First-principles data

We ran r²SCAN on lanthanum copper oxide (La<sub>3</sub>CuO<sub>5</sub>) (space group P1) and found that its formation energy per atom is -3.08 eV atom⁻¹.
When Cu<sub>3</sub>Zn<sub>3</sub>In intermetallic (space group P-3m1) is calculated with r²SCAN, the calculated VBM–CBM gap is 0.00 eV.
When GeTaN<sub>3</sub> (space group P2<sub>1</sub>/m) is calculated with r²SCAN, the cell volume per atom is 12.2 Å3/atom.
We ran r²SCAN on a (310) slab of calcium manganese carbide (CaMn<sub>4</sub>C<sub>4</sub>) (space group I4/m) and found that its γ<sub>surf</sub> is 1.69 J/m2.
When the (001) surface of NiZnP2 (space group Cmcm) (no spin) is calculated with r²SCAN, the γ<sub>surf</sub> is 0.69 J/m2.
When barium chromium telluride (BaCr<sub>2</sub>Te<sub>4</sub>) (space group P2/c) is calculated with r²SCAN (remark: the magnetic order is undecided), the maximum magnetic moment on an individual atom is 3.21 μB, the net magnetization is 0.00 T and the energy by which FM order is favored over the best competing order is 0.0 meV per magnetic atom.
We ran r²SCAN on a (001) slab of FeCo<sub>5</sub>Ga<sub>6</sub> intermetallic (space group Immm) and found that its γ<sub>surf</sub> is 1.54 J/m2.
We ran r²SCAN+rVV10 on zinc beryllium sulfide (ZnBe<sub>2</sub>S<sub>3</sub>) (space group I4/mmm) and found that its calculated VBM–CBM gap is 0.83 eV.
When the Cd<sub>2</sub>HgTeSe<sub>2</sub> (010) surface (space group Imm2) is calculated with r²SCAN, the γ<sub>surf</sub> is 0.23 J/m2.
When Ag<sub>2</sub>Ca<sub>2</sub>SiO<sub>5</sub> (space group C2/m) is calculated with r²SCAN, the formation energy per atom is -2.25 eV atom⁻¹.
We ran r²SCAN on the (110) surface of TiVCrC (space group P4/nmm) and found that its γ<sub>surf</sub> is 2.23 J/m2.
We ran r²SCAN on yttrium nickel aluminum oxide (Y<sub>3</sub>Ni<sub>2</sub>Al<sub>3</sub>O<sub>12</sub>) (space group R-3) and found that its calculated VBM–CBM gap is 0.52 eV.
When barium tungsten indium phosphide (Ba<sub>3</sub>WInP<sub>4</sub>) (space group P-1) is calculated with r²SCAN, the formation energy per atom is -0.88 eV atom⁻¹.
When FeGa<sub>2</sub>Al intermetallic (space group P2<sub>1</sub>/c) is calculated with r²SCAN, the cell volume per atom is 15.4 Å3/atom.
We ran r²SCAN+U on the Ba<sub>2</sub>Fe<sub>3</sub>O<sub>8</sub> (111) surface (space group C2) (remark: perhaps lowered by a distortion) and found that its γ<sub>surf</sub> is 0.74 J/m2.
When trirutile-type NiSb<sub>2</sub>O<sub>6</sub> is calculated with r²SCAN+U, the cell volume per atom is 11.2 Å3/atom.